Computed values

With r2SCAN+rVV10, we obtain for AuGaSn [F4̄3m] a density of states within about 0.2 eV of the Fermi level of 0.305 states/eV per atom, a mean Fermi velocity of 11.27 10⁵ m/s, a Drude plasma energy (mean over directions) of 6.994 eV and a resistivity times mean free path, ρλ (mean over directions) of 12.20 10⁻¹⁶ Ω m².

Calculations on B19 VPt [Pmma] with LAK yield a density of states within about 0.2 eV of the Fermi level of 0.990 states/eV per atom and a mean Fermi velocity of 3.186 10⁵ m/s.

With DFT-HSE06, we obtain for ScV₂N [Cmmm] a density of states within about 0.2 eV of the Fermi level of 0.455 states/eV per atom, a mean Fermi velocity of 4.330 10⁵ m/s, a shear modulus (Hill average) of 100.8 GPa, a Young's modulus (Hill average) of 252.3 GPa, a Poisson's ratio (Hill average) of 0.252 and a longitudinal speed of sound in a polycrystal of 7.672 km/s.

Calculations on Pd₂Tl₃ [P3̄m1] with DFT-PBEsol yield a density of states within about 0.2 eV of the Fermi level of 0.286 states/eV per atom.

Calculations on Ta₂W₅ [R3̄m] with r2SCAN+SOC yield a density of states within about 0.2 eV of the Fermi level of 0.345 states/eV per atom.

Calculations on MAX-phase Nb₂GaC (-0.75% biaxial strain parallel to (0001)) with DFT-PBEsol yield a density of states within about 0.2 eV of the Fermi level of 0.419 states/eV per atom, an energy relative to the unstrained cell of 1.486 meV/atom and a mean in-plane stress, positive in tension of -2.269 GPa.

With DFT-PBEsol, we obtain for In₂AlP₂As [P3̄m1] (fixed In₂AlP₂Sb cell) a density of states within about 0.2 eV of the Fermi level of 0.476 states/eV per atom.

Calculations on alpha-Sn [Fd-3m] (+1.6% uniaxial strain along [001]) with DFT-HSE06 yield a density of states within about 0.2 eV of the Fermi level of 0.009 states/eV per atom.